formula	space group	system	method	remark	result
Zr3HgO	Cmcm	(021) surface	r2SCAN meta-GGA	-	work function 4.10 eV
TmCoBr	P-3m1, no. 164	-	r2SCAN+rVV10	4f moments left out; the magnetic order is undecided	largest local moment 1.54 Bohr magnetons; magnetic polarization J 0.19 T; absolute spin polarisation at the Fermi level 8 %; min(E_non-FM) − EFM 0.0 meV per magnetic atom